compound; symmetry; functional; energy of formation [eV/atom]; measured
Ga16BiCa7Se16S16; P2, No. 3; r²SCANh; -1.17; -
PtGeAs; P213; DFT (r2SCAN); -0.38; -
LiTlBa2Mg4Cr2O24P4; R3, No. 146; r²SCAN+rVV10; -2.57; -
CuY2CsTeSe3; Cmcm, No. 63; r²SCAN+rVV10; -1.68; -
NbTe2; Cmcm, No. 63; optB86b-vdW; -0.40; -
Zr2CO2; P-3m1, No. 164; DFT (r2SCAN); -2.51; -
La3KTe4; R-3m, No. 166; DFT (r2SCAN); -1.79; -
Ca3SiO5; Cm, No. 8; DFT (r2SCAN); -3.26; Ca3SiO5 (phase not stated): formation enthalpy -2881 kJ/mol (298 K)
ScZrC; F-43m; DFT (r2SCAN); -0.65; -
SnBi9La2O2Se7; Cm, No. 8; r²SCAN+rVV10; -0.92; -
Nb9As2S10; P-62m, No. 189; B3LYP; -0.97; -
Hg2Ta2O7; Fd-3m; DFT (r2SCAN); -2.15; -